DFT results

compound & measured & method & remark & result \\
\hline
samarium/beryllium telluride (110) Schottky contact & - & r2SCAN with HSE06 band edges & this method failed a lab check: a barrier's change between two contacts on one III–V crystal; this method failed a lab check: a barrier's change between two nitrides or other such compounds on Si or Ge; 4f levels left out & electron barrier 1.23 eV; hole barrier 1.18 eV \\
cubic HfIr₃(110)/rhombohedral aluminum fluoride (10-14) interface & - & r2SCAN+rVV10 with HSE06 band edges & this method failed a lab check: a barrier's change between two metals on one substrate & electron barrier 2.99 eV; hole barrier 7.75 eV \\
Fm-3m Cu(100) on C2/m Al2O3(100) & Cu on Al2O3 (amorphous): Schottky barrier for electrons 3.6 eV (ALD film on (100) Si, not crystallized, internal photoemission) & r2SCAN+rVV10 with HSE06 band edges & this method failed a lab check: a barrier's change between two metals on one substrate & electron barrier 2.55 eV; hole barrier 4.08 eV \\
cubic aluminum(100)/cubic potassium chloride (100) interface & - & r2SCAN+rVV10 with HSE06 band edges & this method failed a lab check: a barrier's change between two metals on one substrate & electron barrier 3.04 eV; hole barrier 3.55 eV \\
tetragonal diplatinum silicide (101)/cubic bismuth germanate (110) interface, lattice match 2 & - & r2SCAN+rVV10 with HSE06 band edges & this method failed a lab check: a barrier's change between two metals on one substrate & electron barrier 2.69 eV; hole barrier 1.89 eV \\
cubic TmIn₃(100)/monoclinic hafnium oxide (11-1) interface & - & r2SCAN+rVV10 with HSE06 band edges & this method failed a lab check: a barrier's change between two metals on one substrate; 4f levels left out & electron barrier 1.35 eV; hole barrier 4.32 eV \\
diplatinum silicide/silicon(110) Schottky contact & Pt2Si on Si: Schottky barrier for electrons 0.78 eV (n-type, highest reported value) & r2SCAN with HSE06 band edges & - & electron barrier 0.719 eV; hole barrier 0.400 eV \\
R32 Ni3S2(21-31) on I4/mmm Ba4As2O(101), fit 2 & - & r2SCAN+rVV10 with HSE06 band edges & this method failed a lab check: a barrier's change between two metals on one substrate & electron barrier 0.602 eV; hole barrier 0.531 eV \\
K on ZnTe(001) & - & r2SCAN with HSE06 band edges & this method failed a lab check: a barrier's change between two contacts on one III–V crystal; this method failed a lab check: a barrier's change between two nitrides or other such compounds on Si or Ge & electron barrier 1.33 eV; hole barrier 0.629 eV \\
cubic PaAs(100)/tetragonal Ga₂AsP(001) [zincblende (100)] interface & - & r2SCAN+rVV10 with HSE06 band edges & this method failed a lab check: a barrier's change between two metals on one substrate & electron barrier 1.08 eV; hole barrier 0.675 eV \\
monolayer tin disulfide/titanium(10-11) interface & - & r2SCAN+rVV10 with HSE06 band edges & the sheet didn't stay whole; this method failed a lab check: a barrier's change between two contacts, against spectra & electron barrier 0.516 eV; hole barrier 1.95 eV \\
orthorhombic tantalum monoboride (001)/cubic calcium oxide (100) interface & - & r2SCAN+rVV10 with HSE06 band edges & this method failed a lab check: a barrier's change between two metals on one substrate & electron barrier 1.09 eV; hole barrier 4.22 eV \\
gold(111)/yttrium orthosilicate (001) interface & - & r2SCAN+rVV10 with HSE06 band edges & - & electron barrier 4.24 eV \\
cubic NdPt₂(110)/rhombohedral lanthanum aluminate (10-14) interface & - & r2SCAN+rVV10 with HSE06 band edges & this method failed a lab check: a barrier's change between two metals on one substrate; 4f levels left out & electron barrier 2.37 eV; hole barrier 2.88 eV \\
cubic gold(110)/rhombohedral sodium bifluoride (01-12) interface & - & r2SCAN+rVV10 with HSE06 band edges & this method failed a lab check: a barrier's change between two metals on one substrate & electron barrier 3.99 eV; hole barrier 5.42 eV \\
La₅Si₃/SiGe(001) Schottky contact & - & r2SCAN with HSE06 band edges & - & electron barrier 0.409 eV; hole barrier 0.625 eV \\